compound  symmetry  method  result
SrNbH5  Pnnm  r2SCAN shifted to the HSE06 gap  long-wavelength index of refraction 4.59; Δn (long-wavelength limit) 5.132
Cs2Hg2NiBr8  C2/m  r2SCAN+U+rVV10 shifted to the HSE06 gap  long-wavelength index of refraction 1.92; ε_∞ 3.70; n at 589 nm 1.98; Δn (long-wavelength limit) 0.212; birefringence at 589 nm 0.239; Abbe number V_d 19
FeS (iron(II) sulfide)  Cmme  r2SCAN+rVV10 shifted to the HSE06 gap  long-wavelength index of refraction 2.82; ε_∞ 8.12; n at 589 nm 3.23; Δn (long-wavelength limit) 0.932; birefringence at 589 nm 1.495; direct absorption onset at α = 1 μm⁻¹ 2.24 eV
PbCo(PO4)2  C2/m  r2SCAN+U shifted to the HSE06 gap  long-wavelength index of refraction 1.95; ε_∞ 3.82; n at 589 nm 2.12; Δn (long-wavelength limit) 0.145; birefringence at 589 nm 0.277; direct absorption onset at α = 1 μm⁻¹ 2.33 eV